Computed values

crystal; symmetry; theory; density of states within about 0.4 eV of the Fermi level [states/eV per atom]
LaScNi4; No. 216; vdW-DF2; 0.716